Crystal  Method  Remark  Reaction enthalpy at 298 K [kJ/mol]  Entropy change of the reaction at 298 K and 1 bar [J/(mol K)]
gas-phase reaction RuF5 + SiH4 → RuHF4 + SiH3F  PBE0-D3(BJ)  not checked against measurements  -190.9  15